tetragonal Co4PtRuSi6 (space group I-42m); LDA; mean density of states in a window of roughly ±0.4 eV centred on E_F 0.648 states/eV per atom
In4AuAlAs5P (space group Cm); PBEsol; mean density of states in a window of roughly ±0.4 eV centred on E_F 0.299 states/eV per atom
trigonal MoCrN2 (space group P3m1), uniaxially strained by -2% along [1-100]; PBE; mean density of states in a window of roughly ±0.4 eV centred on E_F 0.540 states/eV per atom; strain energy 5.273 meV atom⁻¹; uniaxial tensile stress (negative in compression) -9.450 GPa
tetragonal SnInAg9Au (space group P4mm), uniaxially strained by -1% along [001]; PBEsol; mean density of states in a window of roughly ±0.4 eV centred on E_F 0.283 states/eV per atom; strain energy 0.269 meV atom⁻¹; uniaxial tensile stress (negative in compression) -0.615 GPa